Simulation summary

r²SCAN+rVV10 run on single Na adatom on 1L-WSe2 finished: nearest-neighbour distance to Se at the preferred adsorption site = 2.91 angstrom, height above the topmost atom of the clean surface at the most stable adsorption site = 2.21 angstrom, net atomic charge from Bader analysis at the most stable site = 0.77 e, Hirshfeld spin moment (absolute value) of the adsorbed atom at its global-minimum adsorption site = 0.17 Bohr magnetons